{"formula": "ZnO (zinc oxide)", "case": "phosphorus substitutional on oxygen (P(O)), charge 0, spin 1/2, about C1 symmetry, nucleus: Zn with 3 O at 1.95 to 1.98 Å and 1 P at 2.29 Å, 2.29 Å from the atom with the most spin", "xc": "HSE06", "remark": "the isotropic part lacks core polarization", "isotropic ⁶⁷Zn hyperfine coupling a [MHz]": 9.41, "axial ⁶⁷Zn hyperfine coupling b (A∥ = a + 2b) [MHz]": 5.52}